Formula & Symmetry & Case & Functional & Remark & Result \\
\hline
low-cristobalite SiO$_2$(101) (single-silanol coverage: 4.9 nm⁻²) & - & band of the antisymmetric C-H stretch of CH3 bonded to C (2 modes per cell) at the reacting site after the step O-H* + Ru(EtCp)(dmpd) → O-Ru(EtCp)* + Hdmpd (dmpd = 2,4-dimethylpentadienyl), A$_{cell}$ = 1.6 nm² & r2SCAN+rVV10 & the product may have lower forms & d$_{avg}$ of the bonds involved in the stretching mode 1.093 Å; longitudinal Cartesian force constant between the bonded atoms 29.9 eV/Å² \\
Al substituting for In near the a-HfO$_2$/a-In$_2$O$_3$ interface & - & in the amorphous In$_2$O$_3$, 3.0 Å away from interface 1 & HISS & one site in one model; a metastable level in HSE06; the same calculation in HSE06 missed its lab check & thermodynamic charge-state transition energy (+1/0) measured from the valence band top of amorphous In$_2$O$_3$ 1.37 eV \\
Ir & Fm-3m, #225 & cleavage along the (211) plane, cleaved between atomic layers spaced 0.78 Å apart & RPBE on rescaled r2SCAN geometries & not checked against measurements & relaxed work of separation W$_{sep}$ in the 1×1 surface cell (both surfaces combined) 4.99 J/m2; rigid W$_{sep}$ (both faces together, unrelaxed) 5.28 J/m2; peak cohesive stress in unrelaxed cleavage, approximated by the stress at r2SCAN's peak-stress opening 36.2 GPa \\
amorphous InGaZnO$_4$ quenched at 3 K/ps & - & H atom (neighbours In at 1.75 Å (which has 5 O); nearest O at 2.41 and 2.73 Å) at an O vacancy holding one H (charge -1; as H on metal; the missing O was bonded to 2 In and 1 Ga; nearest metals Ga at 1.5 Å, In at 1.8 Å, In at 2.3 Å, Zn at 3.1 Å and Zn at 3.2 Å) & HSE06 on r2SCAN geometries & such values missed their lab check, which had only other elements; a learned potential made the glass; it may ionize in a larger cell; metals trap two of the electrons, and in HSE06 such forms are almost never as stable as charge +1 & ²H quadrupole coupling constant C_Q 0.059 MHz; EFG tensor asymmetry 0.06 \\
amorphous hydrogenated silicon carbonitride (a-SiCN:H) containing 39 at.% hydrogen (Si$_{36}$N$_{22}$C$_{28}$H$_{54}$ model) & - & reaction Si-N + H2O → Si-OH + H-N of one molecule with one Si-N bond, one bond chosen as representative, 1.72 Å long, coordination 4 N at the attacked Si and 3 Si at the leaving N, angles to the bond at that N 120° and 127° & transition-state theory on r2SCAN+rVV10 & not checked against measurements; the glass is a bond-switching model; other bonds change too; the attacked bond doesn't fully break; no tunnelling or back reaction & base-10 logarithm of the ZPE-inclusive rate prefactor in s⁻¹ at 25 °C 11.9; log₁₀ of the elementary-step rate constant in s⁻¹ once the molecule has reached the bond, at 400 °C -2.6; log10 of the number of reactions per bond per second at 400 °C when equilibrated with the gas at 1 bar -6.2; base-10 logarithm of the ZPE-inclusive rate prefactor in s⁻¹ at 400 °C 11.0; log₁₀ of the elementary-step rate constant in s⁻¹ once the molecule has reached the bond, at 900 °C 2.8; log10 of the number of reactions per bond per second at 900 °C when equilibrated with the gas at 1 bar -1.6 \\
coincidence interface of Al3Sc(111) with Ru(0001) & - & 3:13 coincidence cell, rotation angle 16.1°, Ru strained by 2.7% and 2.7% & RPBE & the same calculation in r2SCAN missed its lab check; an idealized interface & thermodynamic work of adhesion 3.33 J/m2 \\
niccolite (NiAs) & - & r²SCAN geometry & HSE06 + Boltzmann transport with a constant relaxation time & the same calculation in r2SCAN missed its lab check on Hall coefficients for a constant mean free path; the lattice has imaginary phonons at 295 K in one or more functionals; the mean Hall coefficient's sign depends on the scattering that is assumed & low-field Hall coefficient R$_0$ for H ∥ a at T = 295 K 0.870 ×10⁻¹⁰ m³/C; ordinary Hall coefficient R$_0$ in the low-field limit (T = 295 K, H ∥ c, negative for electrons) -0.283 ×10⁻¹⁰ m³/C; ordinary ⟨R$_H$⟩ (295 K, B → 0, orientation average) 0.486 ×10⁻¹⁰ m³/C \\
bare Ru(0001) & - & reaction Hf(NMe2)4 → Hf(NMe2)3* + NMe2* (Hf(NMe2)4 = tetrakis(dimethylamido)hafnium) at a full inhibitor layer of CF3COOH (bound by CF3COOH → C2O2F3* + ½ H2; 6.3 per nm²), 1.57 nm² cell & rev-vdW-DF2//r2SCAN+rVV10 & not checked against measurements; from a constrained structure, not a true saddle; its electronic state is in doubt; the adsorbed precursor is ionized, so this holds only at about one per cell; the inhibitors move aside, over an unknown barrier & barrier height measured from the adsorbed state 6.67 eV \\
gas-phase dissociative ionization e⁻ + GaCl2(OtBu) → GaCl2 + OtBu⁺ (rearranged) + 2 e⁻ & - & - & PBE0-D3(BJ)//ωB97X-D3(BJ) & not checked against measurements & 0 K thermochemical threshold energy 9.46 eV \\
aqueous conversion of [Ru(C4H13N3)(H2O)3]³⁺ (octahedral, doublet, ligand bound by 3 amine N) to [Ru(C4H14N3)(OH)(H2O)3]³⁺ (octahedral, doublet, ligand bound by 2 amine N, protonated at amine N) & - & balanced by liquid water; ligand, in any protonation state: diethylenetriamine & PBE0-D3(BJ)/SMD//B3LYP-D4 with no outer waters & not checked against measurements & ΔG⦵ at 25 °C 15.3 kJ mol⁻¹ \\
aqueous-phase [Ag(C$_2$H$_3$O$_2$)(H$_2$O)$_2$] & - & distorted T-shaped, singlet, ligand bound by 1 carboxyl O; ligand, in any protonation state: acetate & B3LYP-D4/C-PCM with no outer waters & - & O–H bond length of the H with the most positive partial charge 0.971 Å; ZPVE 252.9 kJ mol⁻¹; coordination number of the Ag center 3 \\
am-In$_2$O$_3$ & - & In atom (bonded to 5 O at 2.06 to 2.29 Å), defect-free, melt-quenched sample 1 & HSE06 on r2SCAN geometries & such values missed their lab check, which had only other elements; a learned potential made the glass & ¹¹⁵In quadrupolar coupling constant C_Q 402 MHz \\
amorphous In-Ga-Zn oxide (In:Ga:Zn = 2:1:1) & - & In atom (bonded to 6 O at 2.09 to 2.58 Å), defect-free, quenched sample 7 & DFT (r2SCAN) & such values missed their lab check, which had only other elements; a learned potential made the glass & ¹¹⁵In quadrupolar coupling constant C_Q 140 MHz; EFG tensor asymmetry 0.60 \\
a-HfO$_2$/a-SiO$_2$ between TiN(001) electrodes with 1.7 extra O atoms per nm² & - & Ti atom (bonded to 1 C at 1.87 Å and 5 N at 2.11 to 2.35 Å; bonded to the added C; in the electrode's outer plane against the amorphous HfO2) at C on O's site (2.1 Å into the amorphous HfO2 from the electrode's outer plane) in a stack & r2SCAN ΔSCF & atoms' shifts narrowly missed their lab check; one small model of the interface; includes a wider rearrangement of the stack & XPS binding energy of Ti 2p3/2 with respect to the Fermi level, calibrated to a single experimental line 455.20 eV; ΔE$_B$(Ti 2p) relative to the electrode-interior average without the defect 0.07 eV \\
tetragonal polymorph of HfO$_2$ (P42/nmc) with tin replacing 6.25% of the host cations & - & in-plane cell vectors of the polar phase's (111) plane scaled by 0% biaxial strain, own orientation of lowest energy, one special quasi-random Hf$_{30}$Sn$_2$O$_{64}$ cell & DFT (r2SCAN) & not checked against measurements; the tetragonal cell is distorted, and is tetragonal only on average & average high-frequency dielectric constant ε$_∞$ 4.68 \\
ZrSiO4 & I41/amd & F on O's site, charge +1 & DFT (r2SCAN) & such values missed their lab check; the frozen core may make Si's shifts 10 to 20% too large & initial-state Si 2p core-level binding energy shift relative to the pristine crystal for an atom 1.7 Å from the defect center 1.12 eV; initial-state Si 2p core-level binding energy shift relative to the pristine crystal for an atom 3.2 Å from the defect center 0.28 eV \\
amorphous indium-zinc oxide (2:1 In:Zn) & - & In atom (with a share of the trapped electrons; neighbours O at 2.08, 2.13 and 2.13 Å; nearest metal In at 2.71 Å; 3.49 Å from the defect) at interstitial H (charge -1; as a hydroxyl; nearest metals Zn at 2.2 Å, In at 2.6 Å, Zn at 2.9 Å, In at 3.1 Å and In at 3.1 Å) & r2SCAN ΔSCF & not checked against measurements; a learned potential made the glass; the structure isn't a minimum in HSE06; it may ionize in a larger cell; metals trap two of the electrons, and in HSE06 such forms are almost never as stable as charge +1; includes a lasting rearrangement of the glass; without the cell's charged background, about 0.2 eV higher per unit of positive charge & In 3d chemical shift in binding energy, referenced to the average of all In sites in the defect-free film -0.01 eV \\
(0001) face of beta-Si$_3$N$_4$ bearing 6.0 NH$_2$ and 6.0 NH species per square nanometre & - & Cl atom (bonded to Si; one of 2 alike) of intact adsorbed SiCl2, adsorbed at an areal density of 0.67/nm² & r2SCAN on r2SCAN+rVV10 geometries & at best metastable, as a reacted form is lower & Bader charge on Cl in the ground state -0.79 e; Bader charge of Cl with the core hole (hole charge included) -0.01 e; extra electrons in the adsorbate's Bader volumes with the core hole relative to the ground state (overestimate of charge transfer) 0.13; difference between the highest and lowest initial-state Cl 2p3/2 shifts of like atoms 0.11 eV \\
polar Pca2₁ HfO$_2$ containing Er on 18.8% of cation sites together with compensating O-site vacancies on 4.69% of O sites & - & fully relaxed, one Hf$_{26}$Er$_6$O$_{61}$ special quasirandom structure (SQS), single-domain, x_1 along the long axis and x_3 along P, with P referenced to fluorite & DFT (r2SCAN) & not checked against measurements; the polar phase is strongly distorted & piezoelectric coefficient e$_{31}$ 0.35 C/m2; piezoelectric coefficient e$_{32}$ -0.14 C/m2; piezoelectric coefficient e$_{15}$ 0.25 C/m2; piezoelectric coefficient e$_{24}$ 0.69 C/m2 \\
interstitial H near the interfaces of the Si(001)/SiO$_2$/Hf$_{0.5}$Zr$_{0.5}$O$_2$ stack & - & 4.8 Å into the amorphous Hf0.5Zr0.5O2 from interface 2, the first interface of SiO2 with Hf0.5Zr0.5O2, bonded to 1 O at charge +1, bonded to 1 Hf + 2 Zr at charge -1 & HISS & one site in one model; a metastable level in HSE06; the H stays a proton, with its electrons on the stack's own atoms; the same calculation in HSE06 missed its lab check & thermodynamic transition level ε(+1/0) relative to the Si valence band maximum 1.41 eV \\
polar Pca2₁ HfO$_2$ containing Sr on 3.12% of cation sites together with compensating O-site vacancies on 1.56% of O sites & - & (111) film, biaxial strain ε = -1%, one quasi-random cation arrangement in a Hf$_{31}$SrO$_{63}$ cell & DFT (LDA) & not checked against measurements & a-axis lattice parameter 5.171 Å; unit-cell parameter b 4.965 Å; c-axis length 5.002 Å \\
pair of neutral Ba and Ir atoms in vacuum & - & lowest electronic state found, head-on collision, vs. center-of-mass energy & scalar-relativistic ωB97M-V & not checked against measurements; lacks spin-orbit coupling, which matters here & minimum internuclear distance at a collision energy of 1 eV 1.862 Å; minimum internuclear distance at a collision energy of 3 eV 1.801 Å; minimum internuclear distance at a collision energy of 10 eV 1.669 Å; minimum internuclear distance at a collision energy of 30 eV 1.492 Å; minimum internuclear distance at a collision energy of 100 eV 1.252 Å \\
first intermediate (IM1) of the aqueous Ga(OH)$_2$(H$_2$O)-AsH$_2$ + HF reaction (Ga–As cleavage, GaAs cluster model) & - & 3 further explicit waters, etchant at 1 mol/L, a path on which the metal first binds the new group; at this point: with the bond whole and a new group other than water on the metal & ωB97M-V/SMD//B3LYP-D4 & - & Ga(central)–As(leaving) Wiberg index 0.98; IAO charge on the central Ga atom 1.11 e; IAO charge on the leaving As -0.12 e; Ga–F Wiberg index for the newly created bond 0.55 \\
the reaction AlH3* + CuCl* → AlH3Cl* + Cu* on Cu(111) & - & - & harmonic transition-state theory on r2SCAN+rVV10//rev-vdW-DF2 & the same calculation in rev-vdW-DF2 missed its lab check on barriers; a lower path, on which other bonds change too, may exist; further bonds break past the saddle & log10 of the forward rate constant in s⁻¹ at 200 °C, per site at unit coverages 9.7; log10 of the forward rate constant in s⁻¹ at 300 °C, per site at unit coverages 10.2; log10 of the forward rate constant in s⁻¹ at 400 °C, per site at unit coverages 10.5; lg(k$_{rev}$/s⁻¹) at 300 °C, site-normalised, unit coverages 7.7 \\